Task: estimate the DFT-r2SCAN result for a substitutional Ga impurity at the Si site (Ga_Si) (site 2 of 2) in MoSi7C8 (#119) (1 in every 14 substituted).
Answer: substitution energy E_sub 0.85 eV

Task: estimate the DFT-HSE06 result for a substitutional Cd impurity at the Zn site (Cd_Zn) in BaPtZn (#194) (1 in every 12 substituted).
Answer: substitution energy E_sub 0.27 eV

Task: estimate the DFT-HSE06 result for a substitutional Sn impurity at the Mo site (Sn_Mo) in scheelite-type barium molybdate (1 in every 8 substituted) (remark: doubtful: it includes the strain energy of another functional's geometry).
Answer: substitution energy E_sub 8.52 eV

Q: What does DFT-PBEsol give for Au substituting for Ni (next to 4 Co, 4 Fe and 4 Ni) in MnFeCo2Ni4 (P4mm) (1 in 16)?
A: The substitution energy E_sub is 0.74 eV.

Task: estimate the PET-OMat-S (machine-learned potential) result for a substitutional Ta impurity at the Hf site (Ta_Hf) in Ba2HfSe4 (#11) (1 in every 4 substituted).
Answer: substitution energy E_sub 1.94 eV

Q: What does DFT-HSE06 give for a substitutional Pb impurity at the Mo site (Pb_Mo) (14-fold site) in Mo4Cr3 (#65) (1 in every 16 substituted)?
A: The substitution energy E_sub is 1.80 eV.

Q: What does DFT-HSE06 give for a substitutional Zr impurity at the Hf site (Zr_Hf) (site 2 of 2) in Hf3Ta4C7 (#2) (1 in every 6 substituted) (remark: doubtful: it includes the strain energy of another functional's geometry)?
A: The substitution energy E_sub is 0.06 eV.

Task: estimate the DFT-PBEsol result for a substitutional In impurity at the Cd site (In_Cd) (next to 1 S, 1 Se and 2 Te) in Cd4SSe2Te (#28) (1 in every 16 substituted).
Answer: substitution energy E_sub 0.72 eV

Q: What does r²SCAN+SOC give for a substitutional S impurity at the Se site (S_Se) (5-fold site) in KZrSe2F (#11) (1 in every 16 substituted)?
A: The substitution energy E_sub is -0.33 eV.

Q: What does DFT-r2SCAN give for a substitutional Zn impurity at the Al site (Zn_Al) (site 2 of 3) in ordered In0.625Al0.375As (#8) (1 in every 6 substituted)?
A: The substitution energy E_sub is 1.20 eV.

Task: estimate the DFT-HSE06 result for a substitutional Ge impurity at the In site (Ge_In) in indium monotelluride-II (1 in every 16 substituted).
Answer: substitution energy E_sub 0.71 eV

Q: What does DFT (LDA) give for Br substituting for S (site 3 of 7) in TaMo3S7Se (P3m1) (1 in 28) (remark: doubtful: it includes the strain energy of another functional's geometry)?
A: The substitution energy E_sub is -0.33 eV.